Task: estimate the r²SCAN result for Ag₂Ga₂SSe₃ (No. 5) (+0.8% biaxial strain in the (001) plane).
Answer: theoretical E_g 1.06 eV

Q: What does HSE give for Mg₄PdAg (No. 123)?
A: The V/N is 18.8 Å3/atom.

Task: estimate the r²SCAN result for InSnF₅ (No. 71) (+1.5% biaxial strain in the (001) plane, other dimensions held).
Answer: average nearest-neighbour interatomic distance 2.061 angstrom, minimum distance from F to its nearest neighbors 1.938 angstrom and longest F bond length in the first coordination shell 2.091 angstrom

Task: estimate the GGA-PBEsol result for NaAgZnSiTe₄ (No. 82).
Answer: m_e* 0.12 m0

Q: What does SevenNet-0 (machine-learned potential) give for Sc₃Se₂S (No. 71) (-1% uniaxial strain along [001]) (remark: without LO-TO splitting)?
A: The highest Γ-point phonon frequency is 264 cm⁻¹.

Task: estimate the HSE03 result for B₂NP (No. 115) (-2% uniaxial strain along [001]).
Answer: theoretical E_g 1.07 eV

Q: What does HSE12s give for Au₃InAl₂ (No. 123)?
A: The theoretical E_g is 0.00 eV.

Q: What does r²SCAN give for Zr₃TiZn₂N₂ (No. 6)?
A: The V/N is 15.2 Å3/atom.

Task: estimate the optB88-vdW result for Ca₂CrN₂ (No. 12).
Answer: density of states within about 0.2 eV of the Fermi energy 0.365 states/eV per atom

Task: estimate the SevenNet-l3i5 (machine-learned potential) result for Sc₂ZnIn (No. 123) (+6.75% shear strain between [100] and [001]) (remark: without LO-TO splitting).
Answer: highest Γ-point phonon frequency 177 cm⁻¹

Task: estimate the PET-MAD-S 1.6 (machine-learned potential) result for ordered Sc₀.₈Ga₀.₂N (No. 166).
Answer: lowest zone-center optical phonon frequency (negative if imaginary) 98.00 cm⁻¹, average κ_L at room temperature 9.018 W/(m K), 300 K lattice thermal conductivity (LTC) transverse to the c axis 11.06 W/(m K), lattice thermal conductivity in the c direction at room temperature 4.933 W/(m K) and lattice thermal conductivity (κ_xx + κ_yy + κ_zz)/3 at room temperature with one isotope per element 9.040 W/(m K)

Task: estimate the MS-PBEl result for CaF₂ (No. 136).
Answer: enthalpy of formation -3.81 eV atom⁻¹
Experimentally, CaF2 (Fm-3m) has a formation enthalpy of -290.2 kcal/mol, or -4.195 eV/atom (291 K, precipitated).

Task: estimate the r²SCAN result for Ca₂Ru (No. 225) (remark: without LO-TO splitting).
Answer: highest Γ-point phonon frequency 191 cm⁻¹

Task: estimate the rVV10 result for Sc₃BiSeTe₅ (No. 8) (+2% biaxial strain in the (100) plane) (remark: without LO-TO splitting).
Answer: highest Γ-point phonon frequency 232 cm⁻¹

Q: What does r²SCAN give for K₂MgHfTe₄ (No. 121) (remark: without LO-TO splitting)?
A: The highest Γ-point phonon frequency is 256 cm⁻¹.

Q: What does rVV10 give for GaGeTe (No. 12) (+2.25% uniaxial strain along [100], other dimensions held) (remark: doubtful: it relaxed to a cell whose proportions differ from the given one's by over 8%)?
A: The elastic strain energy is 3.513 meV/atom and the uniaxial stress (tension positive) is 1.688 GPa.